Calculated properties

According to DFT-LDA, the Tl(Zn) defect in indium gallium zinc oxide (InGaZnO4) (R3m) (1 out of 4) (remark: doubtful: it includes the strain energy of another functional's geometry) has a substitution energy of 2.78 eV. At the SevenNet-0+D3(BJ) (machine-learned potential) level, CaThBr6 (Pmma) shows a cell volume per atom of 28.8 Å³ per atom.